First-principles data

Compound, Space group, System, Theory, Remark, Result
hexagonal SiSrZn, P6_3/mmc, -, r2SCAN+D3(BJ), -, E_f -0.53 eV/atom
tetragonal Au4RhSc5, P4/mmm, "(110) surface, 4.7 Å thin film", LDA, -, calculated E_gap 0.00 eV
rhombohedral BeCd4SSe4, R3m, "neutral vacant selenium site (VSe) (site 3 of 4), supercell size: 40 atoms", TM, -, calculated widest band gap in the vicinity of the Fermi level 1.159 eV; calculated HOMO-LUMO gap 1.159 eV
monoclinic AsGaNa, C2/m, "(001) surface, 7.1 Å thin film", r2SCAN, -, surface energy 0.24 J/m2
Rh3Cu4Ni, Cmmm, -, PBEsol, -, calculated E_gap 0.00 eV
Ta2Pd, Fmmm, -, r2SCAN, -, a 3.630 Å; b-axis lattice constant 4.295 Å; unit-cell parameter c 12.88 Å
hexagonal ordered ScAs0.5Sb0.5, P6_3/mmc, "tellurium incorporated on the antimony sublattice (TeSb), 1/8 substitution", HISS, doubtful, N(E) within ~0.4 eV of EF 0.185 states/eV per atom
monoclinic CuMgSi2SrZn, C2/m, -, PBEsol, -, calculated E_gap 0.00 eV
trigonal AgAuCuIn, P3m1, -, HSE06, doubtful: it includes the strain energy of another functional's geometry, E_f 0.04 eV/atom
orthorhombic GeSi5VW2, Fmm2, "(010) surface, 6.8 Å thin film", r2SCAN, -, work function φ 4.43 eV
orthorhombic Al2LaPt3, Cmcm, "(110) surface, 6.3 Å thin film", PBEsol, -, work function φ 3.90 eV
orthorhombic Cd6SeTe5, I222, -, LDA, -, N(E) within ~0.4 eV of EF 0.058 states/eV per atom
Sc4C2SbTe, P-6m2, "(11-20) surface, 6.9 Å film", PBEsol, -, ionization potential 3.84 eV
monoclinic Cd2SSe5Te2Zn6, Cm, -, PET-OMat-S (machine-learned potential), -, vt (polycrystal) 2.067 km/s; Debye temperature from elastic wave velocities 231.8 K
monoclinic Br4MgPb, P2/m, "nanosheet, 2 ML", HSE06+D3, -, conduction-band effective mass 0.37 mₑ
cubic AsBaCu, P2_13, "(001) surface, 13.2 Å thin film", mTASK, -, ionization potential 2.25 eV
hexagonal CuPY, P-6m2, "(11-20) surface, 7.8 Å thin film", LDA, -, work function φ 4.08 eV
tetragonal AlAs4Ga2In, I-4, "neutral aluminum-on-indium antisite (AlIn), 32-atom host supercell, chemical potentials taken from the elemental phases", LDA, doubtful: it includes the strain energy of another functional's geometry, formation enthalpy -0.43 eV
triclinic Ag4B4SSe6Te, P1, -, TPSS, doubtful, reciprocal of the direction-averaged inverse hole effective mass 0.363 mₑ
tetragonal Al2Co3Mo, P4/mmm, "(110) surface, 9.7 Å thin film", rVV10, doubtful: it includes the strain energy of another functional's geometry, surface energy 2.59 J/m2
cubic H6Rb3Rh, Fm-3m, "(110) surface, 6.1 Å thin film", HISS, -, ionization potential 4.58 eV
orthorhombic ordered InP0.75Sb0.25, Pmm2, "lead incorporated on the indium sublattice (PbIn) (next to 2 P and 2 Sb), 1/16 substitution", HSE06, -, calculated widest band gap in the vicinity of the Fermi level 0.319 eV; calculated HOMO-LUMO gap 0.000 eV
monoclinic N2S2Sr5, C2/m, "(110) surface, 13.4 Å thin film", r2SCAN, -, calculated E_gap 0.99 eV
tetragonal CGe2Si5, I-4, -, PET-MAD-S 1.6 (machine-learned potential), -, Hill-averaged shear modulus GH 69.13 GPa; Young's modulus (Voigt–Reuss–Hill average) 169.3 GPa; second-order elastic constant C11 170.0 GPa; second-order elastic constant C12 65.64 GPa; second-order elastic constant C13 70.29 GPa; second-order elastic constant C33 168.8 GPa
rhombohedral O6RuSr3, R-3, "neutral vacant oxygen site (VO) (site 2 of 2), 40-atom host supercell, chemical potentials taken from the elemental phases", r2SCAN+rVV10, doubtful: it includes the strain energy of another functional's geometry, formation enthalpy 1.97 eV
triclinic CuLaSrTe3, P-1, "neutral vacant strontium site (VSr), 36-atom host supercell, chemical potentials taken from the elemental phases", SevenNet-0 (machine-learned potential), -, formation enthalpy 3.45 eV
Ca2Ru2BC, P4mm, -, PET-MAD-S 1.6 (machine-learned potential), -, Debye temperature from elastic wave velocities 336.6 K
fct CoPt, -, "lead incorporated on the cobalt sublattice (PbCo), 1/16 substitution", MACE-MPA-0 (machine-learned potential), -, substitution energy 1.37 eV
hexagonal Rh5W, P-62m, -, MACE-MPA-0 (machine-learned potential), -, second-order elastic constant C44 112.9 GPa; Poisson's ratio (Voigt–Reuss–Hill average) 0.300; vL (polycrystal) 5.915 km/s; vt (polycrystal) 3.160 km/s; Debye temperature from elastic wave velocities 433.1 K
rhombohedral PbSSeSn, R3m, "(11-20) surface, 8.4 Å thin film", HSE06, "doubtful: the cells may differ in a second way, such as a distortion that only some of them made, so their differences needn't come from the stated change", E_vac − E_CBM 3.25 eV
hexagonal Al3Mg2Rh, P6_3/mmc, "neutral magnesium-on-rhodium antisite (MgRh), supercell size: 36 atoms", MVS, -, N(E) within ~0.4 eV of EF 0.310 states/eV per atom
Ti2Se3, P21/m, "(010) surface, 7.0 Å film", PET-OMat-S (machine-learned potential), -, surface energy 0.63 J/m2